With SCAN, we obtain for the (001) surface of monoclinic HfO2 (P21/c) (10.5 Å film) (remark: doubtful: it includes the strain energy of another functional's geometry) a surface energy of 1.66 J/m².

Calculations on a ZnAuGe2(100) slab (Pmn21, #31) (8.0 Å film) with PBE yield a surface energy of 0.34 J/m².